Calculated properties

* OH⁻-mediated Si–Ge bond scission in the SiGe model cluster SiHF2-GeH3 in water, 3 additional explicit water molecules, 1 M etchant, associative mechanism: PBE0-D3(BJ)/SMD//B3LYP-D4 (remark: this method missed its lab check; rough, as its top isn't a saddle; ωB97M-V's barriers for Ge and SiGe are far above those from measured etch rates) maximum Gibbs energy rise from the reactants or any minimum to a later transition state at 25 °C 41.9 kJ/mol, log10 of the pseudo-first-order Eyring rate constant per bond in s⁻¹ at 25 °C and 1 mol/L etchant 5.4
* breaking of the Si-O bond in a cluster model of SiO2, Si(OH)F2-OSiH3, on reaction with HCl in the aqueous phase, microsolvated by 3 additional H2O, c(preassociated etchant) = 1 mol/L, competing associative path, not the lowest path found: ωB97M-V/SMD//B3LYP-D4 (remark: this method missed its lab check) maximum Gibbs energy rise from the reactants or any minimum to a later transition state at 25 °C 82.7 kJ/mol
* aqueous cleavage of the Si-O bond of Si(OH)2-O in the ring Si(OH)2O(SiH2O) (a cluster model of strained SiO2) by water, associative mechanism, in pure water, 3 extra water molecules treated explicitly: DLPNO-CCSD(T)/CBS//B3LYP-D4 plus ωB97M-V/SMD solvation (remark: this method missed its lab check) maximum Gibbs energy rise from the reactants or any minimum to a later transition state at 25 °C 39.9 kJ/mol, log10(k_Eyring/s⁻¹) per bond at 25 °C in pure water 5.8
* the aqueous cleavage of the Si-H bond of Si(OSiH3)3-H (a cluster model of silicon's native oxide) by water (helped by HF), 3 further explicit waters, etchant at 1 mol/L, associative path: r²SCAN-D4/SMD//B3LYP-D4 (remark: this method missed its lab check) maximum Gibbs energy rise from the reactants or any minimum to a later transition state at 25 °C 95.0 kJ/mol, log10 of the pseudo-first-order Eyring rate constant per bond in s⁻¹ at 25 °C and 1 mol/L etchant -3.8
* F⁻ attack on Si(OH)3-Cl in water with cleavage of the Si–Cl bond, 3 additional explicit waters, etchant concentration 1 mol/L, direct mechanism with no adduct formation, alternative to the lowest-energy path located: ωB97M-V/SMD//B3LYP-D4 (remark: this method missed its lab check) maximum Gibbs energy rise from the reactants or any minimum to a later transition state at 25 °C 29.2 kJ/mol
* splitting of the silicon model compound Si(OH)3-SiH3 at the Si-Si bond by HCl in water, microsolvated by 3 additional H2O, c(preassociated etchant) = 1 mol/L, competing associative path, not the lowest path found: LC-ωPBE-D3(BJ)/SMD//B3LYP-D4 (remark: this method missed its lab check) maximum Gibbs energy rise from the reactants or any minimum to a later transition state at 25 °C 135.7 kJ/mol
* aqueous cleavage of the Si-O bond of SiF3-OAs(OH)2 (a cluster model of arsenic-doped oxide) by water (helped by H3PO4), 3 additional explicit water molecules, 1 M etchant, associative mechanism: PBE0-D3(BJ)/SMD//B3LYP-D4 (remark: this method missed its lab check) maximum Gibbs energy rise from the reactants or any minimum to a later transition state at 25 °C 29.0 kJ/mol, log10 of the pseudo-first-order Eyring rate constant per bond in s⁻¹ at 25 °C and 1 mol/L etchant 7.7
* OH⁻-mediated Si–Ge bond scission in the SiGe model cluster SiH2(OH)-Ge(SiH3)3 in water, direct mechanism with no adduct intermediate, 3 additional explicit waters, etchant concentration 1 mol/L: r²SCAN-D4/SMD//B3LYP-D4 (remark: this method missed its lab check; ωB97M-V's barriers for Ge and SiGe are far above those from measured etch rates) maximum Gibbs energy rise from the reactants or any minimum to a later transition state at 25 °C 58.9 kJ/mol, log10 of the pseudo-first-order Eyring rate constant per bond in s⁻¹ at 25 °C and 1 mol/L etchant 2.5